Within r²SCAN+rVV10, the etch step (*O)3Si(CH3) + HF(g) → (*O)2SiF(CH3) + *OH (HF breaking the Si-O back bond) on amorphous SiO2 with 4.1 Si-CH3 per nm² (at the Si that starts bonded to O at 1.62, O at 1.64, O at 1.67 and C at 1.85 Å, whose 1.62 Å bond breaks, 1.45 nm² cell) (remark: one patch of a glass that a learned potential made; one site of one small amorphous model; charges from the smooth valence density) is found to have a QTAIM charge of the reacting O atom in the transition state of -1.56 e, a QTAIM charge of the reacting Si atom in the transition state of 3.10 e, a QTAIM charge of the reacting F atom in the transition state of -0.81 e and a QTAIM charge of the reacting H atom in the transition state of 0.69 e.